DFT results

Fr2PdPtO4 (Amm2)
functional: r2SCAN meta-GGA
DOS within ~0.4 eV of EF: 0.708 states/eV per atom
highest phonon frequency at q = 0 for the cell used in the calculation: 620.0 cm^-1
ΔH_mix relative to FrPtO₂ (Cmcm) and FrPdO₂ (Cmcm): -4.053 meV per atom

Cs₂K₂Mg₄SbAs₃ (I4mm), biaxially strained by -1.5% in the (001) plane
functional: DFT (PBEsol)
remark: without LO-TO splitting
highest-frequency Γ mode without LO–TO splitting: 315 cm^-1

ScBiO₃ (Cc), biaxially strained by +1.5% in the (001) plane
functional: PBE0
calculated direct band gap: 4.998 eV
strain energy per atom: 3.128 meV per atom
mean in-plane normal stress in the tension-positive convention: 2.393 GPa

Al₄SiGe₃P₄ (Cm)
functional: r2SCAN meta-GGA
remark: without LO-TO splitting
highest-frequency Γ mode without LO–TO splitting: 442 cm^-1

Nb2PbC (P63/mmc)
functional: HSE12
DOS within ~0.2 eV of EF: 0.298 states/eV per atom
Hill shear modulus: 77.27 GPa
Young's modulus (Voigt–Reuss–Hill average): 201.4 GPa
second-order elastic constant C11: 265.0 GPa
second-order elastic constant C12: 96.30 GPa
second-order elastic constant C13: 142.9 GPa

In4As3Bi (Amm2)
functional: r2SCAN meta-GGA
remark: without LO-TO splitting
highest-frequency Γ mode without LO–TO splitting: 209 cm^-1

NaBiF₄ (P4/mmm)
functional: DFT-LDA
mean atomic volume: 13.6 A^3/atom

Sr2CaO3 (P-3m1)
functional: HSE06 hybrid DFT
calculated E_gap: 4.87 eV